DFT results

adsorbate-free Si0.5Ge0.5(100) with p(2×2) dimer buckling, reaction Si3H8 → Si2H5* + SiH3*, slab cell with a surface area of 1.22 nm² by r2SCAN+rVV10 (remark: one random arrangement of the alloy) → Si-Ge distance of the bond formed in the reaction, in the product geometry 2.38 Å, bond length of the new Si–Si linkage in the product 2.34 Å